{"compound": "bare monoclinic HfO2(-111)", "system": "etch step CHF3(g) → CF2 (near the surface, with no covalent bond to it) + F (on 1 Hf) + H (on 1 O) (CHF3 breaking its C-F bond), 1.31 nm² cell", "method": "transition-state theory on RPBE//r2SCAN+rVV10", "remark": "not checked against measurements; a lower path may exist", "log10 of the pseudo-first-order rate constant in s⁻¹ per free site, from the gas at 1 Torr and 25 °C": -14.2, "log10 of the pseudo-first-order rate constant in s⁻¹ per free site, from the gas at 1 Torr and 250 °C": -7.2, "log10 of the pseudo-first-order rate constant in s⁻¹ per free site, from the gas at 1 Torr and 600 °C": -3.3}
{"compound": "MoO(NH)Cl2* → Mo(NH)Cl2* + O* on the Mo/N-terminated β-Mo2N(001) surface", "method": "rev-vdW-DF2", "remark": "this method puts whole depositions too far uphill", "reaction energy E_rxn, non-interacting separate adsorbates [eV]": 0.97}
{"compound": "SiH4 adsorbed on hydroxylated monoclinic ZrO2(-111), with 4.5 bridging OH per nm²", "system": "coverage 0.75 per nm², intact", "method": "r2SCAN+rVV10", "remark": "a bond of the surface opens", "Q_Bader(adsorbate), net [e]": 0.20, "shift in the local vacuum level above the surface upon adsorption [eV]": 0.41}
{"compound": "rutile TiO2 supercell (8 formula units) containing 1 oxygen vacancy and 2 Al substituting for Ti", "system": "lowest arrangement found, (100) film clamped to the lattice of RuO2, space group Cm, the ideal rutile cell's axes", "method": "LDA", "remark": "not checked against measurements; functionals give different space groups", "a-axis length [Å]": 4.430, "cell length b [Å]": 4.431, "unit-cell dimension c [Å]": 3.078, "V_f.u. [Å^3]": 30.19, "maximum deviation of the cell angles from 90° [deg]": 1.7}
{"compound": "a-Al2O3 with a surface OH coverage of 7.2 per nm²", "system": "reaction MoCl5 → MoCl4* + Cl* at a full inhibitor layer of ethanol (bound by EtOH + OH* → C2H5O* + H2O; 5.4 per nm²), less one molecule per cell,, simulation cell cross-section 1.11 nm²", "method": "HSE06-D3(BJ)//r2SCAN+rVV10", "remark": "not checked against measurements; a surface atom is drawn up, over an unknown barrier; one patch of a glass that a learned potential made; the slab has a lower form", "reaction energy with the products still adsorbed, referenced to the separated reactants [eV]": -0.14}
{"compound": "underdense amorphous InGaZnO4 of density 4.75 g/cm³", "system": "O atom (bonded to 3 Ga; 3.99 Å from the defect) at an O vacancy holding one H (charge -1; as H on metal; the missing O was bonded to 1 In, 2 Ga and 1 Zn; nearest metals Ga at 1.9 Å, Ga at 2.2 Å, In at 2.3 Å, Ga at 2.9 Å and Zn at 3.0 Å)", "method": "r²SCAN", "remark": "such values missed their lab check; a learned potential made the glass; metals trap two of the electrons, and in HSE06 such forms are almost never as stable as charge +1", "¹⁷O quadrupole coupling constant (C_Q) [MHz]": 5.13, "electric field gradient asymmetry parameter": 0.41}
{"compound": "clean (110)-oriented RuAl surface", "system": "Cl atom (in ClIn; bonded to In, and to Ru of the surface) of reacted InCl3 (split into ClIn (on Ru) and 2 × Cl (on Al and Ru)), adsorbed at an areal density of 1.00/nm²", "method": "r2SCAN ΔSCF on r2SCAN+rVV10 geometries", "remark": "not checked against measurements; other products may be lower", "BE(Cl 2p3/2) + Φ(adsorbate-free surface) − BE(Cl 2p3/2, Cl bonded to In in InCl3 gas) [eV]": -3.06, "initial-state part of BE(Cl 2p3/2) + Φ(adsorbate-free surface) − BE(2p3/2 of In-bonded Cl in InCl3 gas) [eV]": -0.23, "final-state term of ΔBE(Cl 2p3/2) vs. Cl bonded to In in gas-phase InCl3, after adding the work function Φ of the adsorbate-free surface [eV]": -2.83}
{"compound": "adsorbed H2O on bare Ta(110)", "system": "non-dissociative adsorption, θ = 0.81 nm⁻²", "method": "RPBE", "remark": "at best metastable, as a reacted form is lower in r2SCAN+rVV10", "shortest bond from adsorbate O to surface Ta [Å]": 2.53}
{"compound": "W", "space_group": "Im-3m", "system": "under a constant hydrostatic pressure of 4 GPa, in tension along [100], other stresses relaxed, stress and strain counted from the hydrostatic state", "method": "r²SCAN", "shortest interatomic distance d(W–W) at the highest stress for pairs that were neighbours before straining [Å]": 2.8, "d_max(W–W) at peak stress over the neighbour pairs of the undeformed lattice [Å]": 3.63}
{"compound": "amorphous 1:4:1 indium-gallium-zinc oxide", "system": "In atom (neighbours O at 2.01, 2.08, 2.10, 2.10 and 2.24 Å; nearest metal Ga at 3.00 Å; 3.69 Å from the defect) at an O vacancy (charge +1; the missing O was bonded to 2 Ga; nearest metals Ga at 1.9 Å, Ga at 2.4 Å, Zn at 2.7 Å, Ga at 2.9 Å and Zn at 3.0 Å)", "method": "r²SCAN", "remark": "not checked against measurements; a learned potential made the glass; this method's Ga and In couplings were 30 to 70% too small in two measured radicals; the isotropic part lacks core polarization; this form is never the stable one in HSE06", "isotropic hyperfine interaction with the indium-115 nucleus [MHz]": 67.3, "principal value of A(¹¹⁵In) with the smallest magnitude [MHz]": 66.4, "¹¹⁵In HFCC (intermediate-magnitude principal component) [MHz]": 66.9, "principal value of A(¹¹⁵In) with the largest magnitude [MHz]": 68.6}
{"compound": "the reaction CH3NH* → CH3* + NH* on Si-terminated MnP-type RhSi(011) (axes b < a < c)", "method": "r2SCAN+rVV10//rev-vdW-DF2", "remark": "the same calculation in rev-vdW-DF2 missed its lab check", "forward activation barrier from the adsorbed reactant [eV]": 2.91}
{"compound": "TiN(111), with a full layer of NH in the places of the next N", "system": "reaction N-H* + MoO2Cl2 → N-MoO2Cl* + HCl (first ligand exchange), periodic surface cell, 0.93 nm²", "method": "r2SCAN+rVV10", "remark": "other bonds change too", "ZPE contribution to the saddle-point energy relative to the separated reactants [eV]": -0.01}
{"compound": "indium zinc oxide (amorphous, 1 In per 2 Zn)", "system": "In atom (bonded to 5 O at 2.05 to 2.17 Å), defect-free, melt-quenched sample 1", "method": "LAK on r2SCAN geometries", "remark": "such values missed their lab check, which had only other elements; a learned potential made the glass", "nuclear quadrupole interaction constant C_Q(¹¹⁵In) [MHz]": 106}
{"compound": "4H-carborundum", "space_group": "P63mc", "system": "molybdenum-on-carbon substitution, 4H structure, Mo relaxed to an interstitial-like position next to the vacant hexagonal carbon site, defect charge +2", "method": "r2SCAN + T-matrix", "remark": "not checked against measurements; the defect's scattering is probably a little low; a weak resonance can come from the cell's size", "frequency of resonant phonon scattering [THz]": 3.3}
{"compound": "CuAu-ordered GaAlAs2", "space_group": "P-4m2", "system": "B on Al's site, an ordered alloy, with the pure elements as reservoirs", "method": "HSE06", "remark": "not checked against measurements", "midgap formation energy [eV]": 2.04, "equilibrium charge state for a mid-gap Fermi level [e]": 0.00, "defect formation energy of the 0 charge state for E_F at the valence band edge [eV]": 2.04}
{"compound": "O vacancy decorated with SH near the interface of amorphous Al2O3 on amorphous InGaZnO4", "system": "in the amorphous InGaZnO4, 0.2 Å away from interface 1", "method": "HSE06", "remark": "one site in one model; the passivant doesn't stay bonded at the defect", "net spin moment, q = +1 [μB]": 0.00}
{"compound": "CHCHCHC(ads) → CCHCHC(ads) + H(ads) on IrAl(110) with mixed Al/Ir termination", "method": "optB88-vdW//rev-vdW-DF2", "remark": "not checked against measurements", "reaction energy E_rxn, non-interacting separate adsorbates [eV]": -0.21}
{"compound": "zinc-blende Si0.5Ge0.5", "space_group": "F-43m", "system": "platinum-on-silicon substitution, ordered alloy, total magnetic moment 1 μB for q = +1 and 2 μB for q = 0", "method": "HSE06", "remark": "the same atoms are lower as another defect; the spin is unsure; such energies were too low in their lab check", "classical (Franck-Condon) emission energy for radiative electron capture at charge +1 [eV]": 0.64, "vertical photoionization energy for electron emission from charge state 0 [eV]": 0.86, "E_em for hole capture at q = 0 (vertical, if radiative) [eV]": 0.23, "E_abs for hole photoemission to the valence band from q = +1 (vertical) [eV]": 0.45}
{"compound": "gaseous AlMeCl2(NMe3)", "method": "PBE0-D3(BJ)", "dipole moment [D]": 6.29, "HOMO level [eV]": -7.83, "calculated H-L gap [eV]": 7.30, "vibrational zero-point energy [kJ/mol]": 428.6, "standard molar entropy S°_m(298 K) [J/(mol K)]": 448, "harmonic frequency of the strongest IR band [cm⁻¹]": 510}
{"compound": "the gas-phase abstraction Rh(C2H4)2(acac) + H → Rh(CH3C(O)CHC(CH2)O)(C2H4)2 + H2", "system": "acac: acetylacetonate", "method": "ωB97X-D3(BJ)", "entropy of activation at 298 K and 1 bar (doublet pathway, from separated reactants) [J/(mol K)]": -88.8, "ΔZPVE from the separated reactants to the doublet TS [kJ/mol]": -6.4}
{"compound": "amorphous In-Ga-Zn oxide (In:Ga:Zn = 5:1:3)", "system": "O atom (neighbours In at 2.12 Å (which has 6 O), In at 2.14 Å (6 O), In at 2.20 Å (5 O), In at 2.25 Å (6 O); 2.53 Å from the defect) at interstitial H (charge -1; as H on metal; nearest metals In at 1.9 Å, In at 1.9 Å, In at 2.5 Å, In at 2.8 Å and Zn at 3.3 Å)", "method": "r2SCAN ΔSCF", "remark": "not checked against measurements; a learned potential made the glass; usually not the lowest form at this charge; without the cell's charged background, about 0.2 eV higher per unit of positive charge", "ΔBE(O 1s) relative to the O mean in the defect-free film [eV]": -0.71}
{"compound": "zinc-blende boron nitride", "system": "oxygen interstitial", "method": "r2SCAN with HSE06 band edges", "remark": "a lower state may be missing; a charge may not be stable", "lowest stable charge state q [e]": -2}
{"compound": "dissociative ionization of gas-phase SiCl3Br by electron impact to give SiCl2Br⁺ + Cl + 2e⁻", "method": "PBE0-D3(BJ)//ωB97X-D3(BJ)", "remark": "not checked against measurements", "E_th (thermochemical, 0 K) [eV]": 12.35}
{"compound": "decomposition of adsorbed SiH3OCH(CH2N(CH3)2)(CH3) to adsorbed SiH2OCH(CH2N(CH3)2)(CH3) and adsorbed H over Ni-terminated δ-Ni2Si(100) (indexed with b < a < c)", "method": "rev-vdW-DF2", "remark": "this method missed its lab check; it probably has a faster way to split", "forward activation barrier from the adsorbed reactant [eV]": 0.01, "transition-state energy relative to the gas-phase reactant [eV]": -3.07}